Task: estimate the r2SCAN meta-GGA result for orthorhombic GaSc4CSb (space group Cmcm).
Answer: states at the Fermi level per eV per atom of its element (Sc 3d) 0.14, states at the Fermi level per eV per atom of its element (Ga 4s) 0.001, states at the Fermi level per eV per atom of its element (Ga 4p) 0.060, states at the Fermi level per eV per atom of its element (C 2p) 0.008, states at the Fermi level per eV per atom of its element (Sb 5s) 0.001 and states at the Fermi level per eV per atom of its element (Sb 5p) 0.010

Q: What does r2SCAN meta-GGA give for tetragonal SnBaRb2O4 (space group I-4)?
A: The electron mass (in the ab plane) is 0.46 m_e and the electron mass (along c) is 0.45 m_e.

Q: What does r2SCAN meta-GGA give for monoclinic CuRu2La2 (space group C2/c)?
A: The reflectance (450 nm) is 59 %, the reflectance (550 nm) is 56 %, the reflectance (633 nm) is 56 % and the reflectance (650 nm) is 56 %.

Task: estimate the r2SCAN meta-GGA result for orthorhombic RuMo3B3 (space group Cmcm).
Answer: mean Bader basin volume (Mo) 12.7 Å³, mean Bader basin volume (Ru) 14.2 Å³ and mean Bader basin volume (B) 8.0 Å³

Q: What does r2SCAN meta-GGA give for Ho2CrS4 (space group Pca21)?
A: The mean Bader basin volume (Ho) is 15.1 Å³, the mean Bader basin volume (Cr) is 12.0 Å³ and the mean Bader basin volume (S) is 26.2 Å³.

Q: What does r2SCAN meta-GGA give for Ag3TaF8 (space group C2/c)?
A: The nearest neighbours (Ta–F) is 1.97 Å and the nearest neighbours (Ag–F) is 2.33 Å.

Q: What does r2SCAN meta-GGA give for hexagonal Sn3Pd2CoMg3 (space group P-62m)?
A: The formation energy is -0.37 eV per atom.

Q: What does r2SCAN meta-GGA give for rhombohedral Ir7Ni2La3 (space group R-3m)?
A: The electrons per atom (filled shells, Ir 5d) is 7.9 and the band centre from the Fermi level (filled shells, Ir 5d) is -2.86 eV.

Q: What does r2SCAN+rVV10 give for tetragonal AuRb5PoO2 (space group P4/mmm)?
A: The nearest neighbours (Au–O) is 2.00 Å, the nearest neighbours (Rb–O) is 2.74 Å and the nearest neighbours (Rb–Po) is 3.81 Å.

Task: estimate the r2SCAN meta-GGA result for hexagonal Ir3Ni2Gd (space group P6/mmm).
Answer: nearest neighbours (Ni–Ir) 2.51 Å and nearest neighbours (Gd–Ni) 3.00 Å

Task: estimate the HSE06 hybrid DFT result for Ba2Cu2FeO6 (space group R-3m).
Answer: sizes of the largest moments within atomic spheres (Fe) 3.93 μB, sizes of the largest moments within atomic spheres (Cu) 0.62 μB and sizes of the largest moments within atomic spheres (O) 0.16 μB

Q: What does r2SCAN meta-GGA give for orthorhombic Al5Fe6Mo (space group Cmmm)?
A: The volume is 12.4 Å³ per atom.

Q: What does r2SCAN meta-GGA give for Ba2CuGa7 (space group P4mm)?
A: The interband ε2 (3 eV) is 15 and the interband ε2 (5 eV) is 6.3.

Task: estimate the r2SCAN+rVV10 result for monoclinic Tl2KCl4 (space group C2/m).
Answer: mean Bader basin volume (K) 21.2 Å³, mean Bader basin volume (Tl) 28.8 Å³ and mean Bader basin volume (Cl) 33.8 Å³

Q: What does r2SCAN meta-GGA give for cubic Pt2Ag2O7 (space group Fd-3m)?
A: The bulk modulus is 183 GPa.

Task: estimate the r2SCAN+rVV10 result for trigonal NiTeSe (space group P3m1).
Answer: permittivity at 633 nm (ε1) -11 and permittivity at 633 nm (ε2) 27

Task: estimate the r2SCAN meta-GGA result for TiVMn2 (space group P4/mmm).
Answer: unscreened plasma energy of free electrons 4.81 eV, least unscreened plasma energy over polarisations 4.70 eV, lowest plasmon 9.94 eV, sunlight absorbed by an opaque piece 42 %, daylight through a 10 nm film 25 % and width of hyperbolic range 0.00 eV

Task: estimate the r2SCAN meta-GGA result for hexagonal Sn3AgTi5 (space group P63/mcm).
Answer: resistivity times mean free path along worst axis 46.7 ×10⁻¹⁶ Ω m² and spin polarisation of current 1 %

Q: What does r2SCAN meta-GGA give for rhombohedral Pt3La (space group R-3m)?
A: The nearest neighbours (Pt–Pt) is 2.71 Å and the nearest neighbours (La–Pt) is 3.11 Å.

Q: What does r2SCAN meta-GGA give for hexagonal Co2La2Cl (space group P-6m2)?
A: The nearest neighbours (Co–Co) is 2.33 Å, the nearest neighbours (La–Co) is 3.03 Å and the nearest neighbours (La–Cl) is 3.26 Å.

Task: estimate the r2SCAN meta-GGA result for monoclinic Tc2Y5O12 (space group C2/m).
Answer: mean spins with what they induce (Tc) 1.59 μB

Task: estimate the r2SCAN+U result for tetragonal FeMg30SrO32 (space group P4/mmm).
Answer: site moments (Fe) 3.32 μB

Task: estimate the r2SCAN+rVV10 shifted to the HSE06 gap result for orthorhombic GdSI (space group Pmmn).
Answer: refractive index at 589 nm (along a) 2.33, refractive index at 589 nm (along b) 2.25 and refractive index at 589 nm (along c) 2.21

Task: estimate the r2SCAN meta-GGA result for hexagonal Al3AuMg3Ge2 (space group P-62m).
Answer: unscreened plasma energy of free electrons 3.39 eV, least unscreened plasma energy over polarisations 3.30 eV, lowest plasmon 15.42 eV, sunlight absorbed by an opaque piece 44 %, daylight through a 10 nm film 11 % and width of hyperbolic range 0.00 eV